Calculated properties

- MoSeTe, 2D form, 180°-twisted bilayer, Te-on-Se stacking: HSE06@PBE theoretical energy gap 1.23 eV
- Hf3O in P6_322, No. 182: DFT (PBE) (remark: doubtful: it includes the strain energy of another functional's geometry) E_form -1.37 eV atom⁻¹
- CdCl2 (cadmium dichloride), 2D form, parallel bilayer, Cl-on-Cl stacking: DFT (LDA) E_vac − E_VBM 8.13 eV
- GaAlAsP in Pm, No. 6, periodic 3/3 multilayer: GLLB-SC me* 0.14 m_0
- ZrS2 (zirconium disulphide), 2D form, two monolayers in the same orientation, sulfur above zirconium: PBE+rVV10L E_vac − E_VBM 6.38 eV
- MnPtTeSe in Pma2, No. 28, periodic 2/2 multilayer: DFT (PBE) electronic DOS in a window of about ±0.4 eV centered on the Fermi energy 0.617 states/eV per atom, spin polarization near the Fermi level -12.54 %, largest local magnetic moment (spin contribution) 3.800 Bohr magnetons
- Hg2Zn2Se2TeS in P3m1, No. 156, periodic 2/2 multilayer: PET-OMat-S+D3(BJ) (machine-learned potential) average volume per atom 26.3 Å3/atom
- Ga2TeSe, 2D form: hybrid DFT (HSE06) (remark: doubtful) E_vac − E_VBM 5.90 eV